{"formula": "AgCu4(110)", "sg": "I4/mmm", "case": "3.8 Å slab", "xc": "PET-OMAD-S (machine-learned potential)", "surface energy [J/m2]": 1.62}
{"formula": "CMoNbRu", "sg": "P-6m2", "case": "point defect Ta(Nb), 1/8 substitution", "xc": "mBEEF", "density of states within about 0.4 eV of the Fermi level [states/eV per atom]": 0.589}
{"formula": "Br6SeTl2", "sg": "I4/m", "xc": "vdW-DF2", "computed widest gap near the Fermi level [eV]": 1.653, "computed gap between filled and empty levels [eV]": 1.653}
{"formula": "AlLaMgNi", "case": "(110) film, thickness ≈ 8 Å, indices referred to the ordered cell, Tl substituted for the outermost Al", "xc": "TASK", "density of states within about 0.2 eV of the Fermi level [states/eV per atom]": 0.737}
{"formula": "Cd4HgS4Te", "sg": "Cm", "xc": "r2SCAN", "computed band gap [eV]": 0.54}
{"formula": "BGaInP3", "sg": "Imm2", "case": "point defect In(Ga)^{×}, 30-atom supercell, referenced to the pure elements", "xc": "PET-OMat-S (machine-learned potential)", "defect formation energy [eV]": 0.89}
{"formula": "Ga4ScTi2(101)", "sg": "I4/mmm", "case": "16.6 Å slab", "xc": "BEEF-vdW", "work function [eV]": 4.59}
{"formula": "InN3Ti4", "sg": "P63/mmc", "case": "point defect O(N) (site 1 of 2), O doping level: 16.7%", "xc": "r2SCAN", "lattice constant a [Å]": 3.027, "lattice constant c [Å]": 23.94, "mean distance from the doped site to its 6 nearest neighbours [Å]": 2.211, "change in volume per atom [%]": 0.516}
{"formula": "Ag4B4SSe6Te", "sg": "P1", "xc": "PBEsol", "remark": "doubtful", "hole mass (harmonic mean over directions) [m_e]": 0.675}
{"formula": "SrCaInN", "sg": "Cmcm", "case": "(001) surface, 14.8 Å film", "xc": "r2SCAN", "density of states within about 0.2 eV of the Fermi level [states/eV per atom]": 0.330}
{"formula": "AuNiTe4", "sg": "P2/m", "xc": "r2SCAN", "lattice constant a [Å]": 5.324, "lattice constant b [Å]": 3.998, "lattice constant c [Å]": 7.375}
{"formula": "ferropseudobrookite (FeO5Ti2)", "case": "point defect V(Fe)^{×}, simulation box of 48 atoms", "xc": "PBEsol", "net spin moment of the cell [μB]": 22, "largest spin moment on one atom [μB]": 3.572}